Calculated properties

Formula, Space group, System, Method, Remark, Result
"In-Ga-Zn oxide (amorphous, 1:1:2 metal atomic ratio)", -, "In atom (bonded to 5 O; 3.61 Å from the defect) at interstitial H (charge +1; as a hydroxyl; nearest metals Zn at 2.2 Å, Zn at 2.5 Å, Zn at 2.5 Å, In at 2.7 Å and Zn at 3.1 Å)", r2SCAN, "such values missed their lab check, which had only other elements; a learned potential made the glass", ¹¹⁵In quadrupolar coupling constant C_Q 162 MHz; asymmetry parameter η of the electric field gradient tensor 0.75
gaseous RuEt(CO)2, -, name: dicarbonyl(ethyl)ruthenium, CCSD(T)//ωB97X-D3(BJ), not checked against measurements, vertical IE 8.44 eV; adiabatic ionization energy 6.96 eV; VEA 1.74 eV; EA (adiabatic) 1.94 eV; first VDE of the corresponding monoanion 2.07 eV
monolayer H-terminated Si(111) (one H per top Si atom) after adsorbing 2.6 HF molecules per nm², -, A = 1.15 nm² per surface cell, r²SCAN+rVV10, "a rebuilt layer, which a real surface needn't reach; this method missed its lab check on level shifts", "change in vacuum level on surface modification, aligned to the potential in the slab interior 0.51 eV"
cubic BAs, F-43m, "interstitial H, neutral, 1 unpaired electron", HSE06, "from a small supercell, whose images affect the defect strongly", d(H–B) to the closest B atom 1.20 Å; d(H–As) to the closest As atom 1.73 Å; interatomic distance r between H and its 2nd–4th closest As atoms 2.55 Å
the reaction AlH(CH3)2Br* + TiBr3* → Ti(CH3)Br3* + AlH(CH3)Br* on Al-terminated Al3Ti(110), -, -, rev-vdW-DF2, the program warned about an electronic state, "transition-state Al–C bond length for the bond being broken 2.59 Å; C–Ti distance in the transition state, forming bond 3.31 Å; magnitude of the TS imaginary frequency with the slab atoms held fixed 59 1/cm; net charge on the adsorbate at the saddle point (Bader partitioning) -2.41 e; ΔE_ZPE‡ for the forward reaction 0.00 eV"
gas-phase reaction Ru(EtCp)(dmpd) → Ru(EtCp) + dmpd, -, "dmpd: 2,4-dimethylpentadienyl", PBE0-D3(BJ), not checked against measurements, "bond dissociation energy at 298 K (as an enthalpy) 499.1 kJ/mol; reaction entropy ΔSr (298 K, 1 bar) 234 J/(mol K)"
gas-phase dissociation W(CO)5(CNMe) → W(CO)5 + CNMe, -, CNMe: methyl isocyanide, B2GP-PLYP-D3(BJ)//ωB97X-D3(BJ), not checked against measurements, dissociation energy at 0 K 2.33 eV
the reaction cyclo[CCCHCH(O)CHCH]* → cyclo[CCCCHCH(O)CH]* + H* on Mo(110), -, -, optB88-vdW//rev-vdW-DF2, not checked against measurements, ΔE_rxn (species adsorbed separately) 0.36 eV
Au, Fm-3m, Cr on Au's site at the intrinsic stacking fault on (111), r2SCAN, -, "Q_Bader(Cr), site nearest the fault plane 1.02 e; shortest interatomic distance from Cr at the site adjacent to the fault plane (closest site) 2.885 Å; Bader charge of Cr far from the fault 1.03 e; nearest-neighbor distance of Cr far from the fault 2.885 Å; relaxation volume at a bulk-like site far from the fault plane -1.8 Å³"
zinc-blende GeSi, F-43m, Cd on Si's site, G₀W₀@r²SCAN + r²SCAN relaxation energies, a charge may not be stable; not converged with the cell's size; not checked against measurements, (−2/−1) double acceptor level above the valence band 0.79 eV
AlAs (aluminium arsenide), -, "interstitial hydrogen (H_i), charge +1, Cs but nearly C3v symmetry, local vibrational mode: the highest of 6, mainly a stretch of As-H", PBEsol at r²SCAN's lattice, "rough, as the stretch pulls hard on its neighbours", harmonic frequency calculated in the 64-atom host supercell with one k-point 1929 1/cm
a-InGaZnO4 at a low density of 4.75 g/cm³, -, "Zn atom (with a share of the trapped electrons; neighbours O at 1.95, 2.04 and 2.04 Å; nearest metal Ga at 2.55 Å; 1.67 Å from the defect) at an O vacancy (charge 0; the missing O was bonded to 1 Ga and 2 Zn; nearest metals Ga at 1.5 Å, Zn at 1.7 Å, Zn at 2.8 Å, In at 3.1 Å and Ga at 3.6 Å)", HSE06 ΔSCF on r²SCAN geometries, not checked against measurements; a learned potential made the glass, XPS chemical shift ΔEb of the Zn 2p level relative to its mean in the defect-free film 0.01 eV
bixbyite indium sesquioxide, -, "oxygen interstitial (O_i), total magnetic moment 0 μB for q = +2 and 1 μB for q = +1, metastable configuration at q = +2", HSE06, "one vibration describes it poorly; such barriers missed their lab check, and real ones can be far lower", "classical barrier to electron trapping by the defect in charge state +2, from configuration-coordinate curves 0.43 eV"
clean TiN (100) facet, -, "MoCl5 adsorbed on a full inhibitor layer of pivalic acid (bound by tBuCOOH → C5H9O2* + ½ H2; 3.9 per nm²), less one molecule per cell,, slab cell with a surface area of 1.78 nm²", r²SCAN+rVV10, "not checked against measurements; the adsorbed precursor is ionized, so this holds only at about one per cell", "adsorption energy for molecular (undissociated) adsorption, negative if favourable -1.76 eV"
Al0.25Ga0.75N capped with Si3N4 on its polar surfaces, -, mean line of the regular Si atoms inside the amorphous Si3N4 in a stack, PBEsol on HSE06 geometries, one small model of the interface; the frozen core made Si's shifts 12% too large in test molecules, standard deviation of the initial-state Si 2p core-level shift across atoms 0.46 eV
noncentrosymmetric orthorhombic Pca2₁ polymorph of HfO2, -, "(111) film, equibiaxial strain +2% (tensile positive)", r²SCAN+rVV10, -, "cell volume per cation 33.88 Å³; mean displacement of the anions along the polar axis from the cubic fluorite positions 0.267 Å; in-plane film stress, averaged over the two in-plane directions (tensile > 0) 7.1 GPa"